Calculated properties

DFT-r2SCAN gives CaY2S4 (space group Pnma) a shear modulus G of 33 GPa and a Young's modulus E of 84 GPa.
DFT-r2SCAN gives Ag$_{7}$Al$_{5}$Y (space group Imm2) a shear modulus G of 43 GPa and a Young's modulus E of 114 GPa.
DFT-r2SCAN predicts that LaCeN2 (space group R-3m) has a shear modulus G of 73 GPa and a Young's modulus E of 183 GPa.
DFT-r2SCAN gives CSiTi$_{2}$ MAX phase a shear modulus G of 129 GPa and a Young's modulus E of 311 GPa.
DFT-r2SCAN predicts that Ir$_{4}$La$_{8}$Sr (space group C2/m) has a shear modulus G of 13 GPa and a Young's modulus E of 33 GPa.
r2SCAN+rVV10 predicts that Ca$_{3}$Ni$_{3}$Zn (space group Cmcm) has a shear modulus G of 29 GPa and a Young's modulus E of 76 GPa.
DFT-r2SCAN gives Mo$_{3}$Ti (space group Immm) a shear modulus G of 86 GPa and a Young's modulus E of 230 GPa.
DFT-r2SCAN predicts that AuScSi (space group P-6m2) has a shear modulus G of 74 GPa and a Young's modulus E of 185 GPa.
DFT-r2SCAN predicts that Fe$_{6}$Ge$_{6}$Sc (space group P6/mmm) has a shear modulus G of 87 GPa and a Young's modulus E of 213 GPa.
DFT-r2SCAN gives La$_{3}$O$_{10}$Re$_{2}$ (space group C2/m) a shear modulus G of 57 GPa and a Young's modulus E of 150 GPa.
r2SCAN+rVV10 predicts that potassium tetraiodoaurate (space group P2$_{1}$/c) has a shear modulus G of 6 GPa and a Young's modulus E of 15 GPa.
DFT-r2SCAN predicts that FePuSi$_{2}$ (space group P2$_{1}$/m) has a shear modulus G of 87 GPa and a Young's modulus E of 210 GPa.
DFT-r2SCAN predicts that Mn$_{7}$O$_{14}$Si$_{3}$ (space group P2$_{1}$) has a shear modulus G of 47 GPa and a Young's modulus E of 125 GPa.
DFT-r2SCAN gives OTi$_{3}$V (space group Pm-3m) a shear modulus G of 87 GPa and a Young's modulus E of 222 GPa.
r2SCAN+rVV10 predicts that guanajuatite (bismuth selenide) has a shear modulus G of 14 GPa and a Young's modulus E of 37 GPa. In the lab, Bi2Se3 (rhombohedral, R-3m) shows a Young's modulus of 58.6 GPa (298 K, 360 nm polycrystalline (001)-oriented film on sapphire, nanoindentation).
DFT-r2SCAN gives P$_{64}$TaV$_{15}$ (space group C2) a shear modulus G of 63 GPa and a Young's modulus E of 152 GPa.
DFT-r2SCAN predicts that Hf$_{2}$Si$_{4}$Ti$_{3}$ (space group P2$_{1}$/c) has a shear modulus G of 111 GPa and a Young's modulus E of 269 GPa.
DFT-r2SCAN gives lithium dichromate (space group C2/c) a shear modulus G of 21 GPa and a Young's modulus E of 52 GPa.
DFT-r2SCAN predicts that FeGa$_{2}$Ni$_{9}$ (space group P4/mmm) has a shear modulus G of 99 GPa and a Young's modulus E of 256 GPa.
r2SCAN+rVV10 predicts that Al$_{3}$La$_{4}$O$_{10}$ (space group I4/mmm) has a shear modulus G of 115 GPa and a Young's modulus E of 290 GPa.
DFT-r2SCAN predicts that cadmium pyrophosphate (space group C2/m) has a shear modulus G of 44 GPa and a Young's modulus E of 119 GPa.
DFT-r2SCAN gives N$_{4}$SrZr$_{3}$ (space group I4/mmm) a shear modulus G of 145 GPa and a Young's modulus E of 354 GPa.
DFT-r2SCAN gives AsCTi$_{2}$ (space group P6$_{3}$/mmc) a shear modulus G of 78 GPa and a Young's modulus E of 204 GPa.
r2SCAN+rVV10 gives Al$_{2}$La$_{4}$O$_{9}$ (space group P2$_{1}$/c) a shear modulus G of 56 GPa and a Young's modulus E of 145 GPa.